Computed values

BEEF-vdW run on fergusonite YNbO4 (C2/c), Sr substituting for Nb, 1 in 4 finished: total magnetic moment per cell = 3 μB, max. atomic spin moment ms = 0.481 μB
r2SCAN run on rhombohedral Ca3MnO6Zn (No. 167), Zn-site In (InZn), 1 of 4 replaced (remark: not the ground state; doubtful: the run may have ended in a false, metastable or unconverged electronic or spin state) finished: total magnetic moment per cell = 11 μB, max. atomic spin moment ms = 2.478 μB